Simulation summary

formula & symmetry & case & theory & remark & result \\
\hline
a 2-atom Rh cluster on hydroxylated monoclinic HfO2(-111), with 2.3 terminal OH and 2.3 bridging OH per nm² & - & unreacted with the surface & PBEsol & the same calculation in r2SCAN+rVV10 missed its lab check; rests on an intact structure that is metastable against reacting with the surface & heaped or upright minus flat-lying energy difference 1.34 eV \\
Nb$_{2}$N (niobium subnitride) & P-31m & vanadium atom occupying a niobium lattice site, chemical potentials bounded by the elemental phases or spontaneous vacancy formation, competing compounds not considered & PBEsol on r2SCAN geometries & not checked against measurements & dissolution energy of V from bulk V (Nb-rich) 0.31 eV; dissolution energy of V from bulk V (N-rich) -1.30 eV \\
ZnInGaO$_{4}$ (IGZO) & R3m & strontium atom occupying a gallium lattice site, modeled as ordered, q = -1 defects at 1E20/cm³, no phonon scattering by electrons or holes & HSE06 (partly with r2SCAN force constants) + T-matrix and Boltzmann transport & the same calculation in r2SCAN missed its lab check on dopants that give free carriers; the defect's scattering is probably a little low; the real, disordered material conducts heat much less well & mean inverse phonon lifetime at 0.5 THz from defect-induced force-constant changes alone 0.021 ns⁻¹; mean inverse phonon lifetime at 1 THz from defect-induced force-constant changes alone 0.37 ns⁻¹; mean inverse phonon lifetime at 1.5 THz from defect-induced force-constant changes alone 2.6 ns⁻¹; mean inverse phonon lifetime at 2 THz from defect-induced force-constant changes alone 47 ns⁻¹; mean inverse phonon lifetime at 3 THz from defect-induced force-constant changes alone 73 ns⁻¹; mean inverse phonon lifetime at 4 THz from defect-induced force-constant changes alone 76 ns⁻¹ \\
adlayer of dmap on Al/Cu-terminated θ-CuAl2(101) & - & 1.88 nm² cell, dmap: 1-dimethylamino-2-propoxide & RPBE//rev-vdW-DF2 & not checked against measurements; the surface itself rearranges; a forced packing, past saturation & mean energy of formation per adspecies at a surface density of 4.8 nm⁻², relative to CH$_{4}$, H$_{2}$O, NH$_{3}$ and H$_{2}$ gases 6.34 eV \\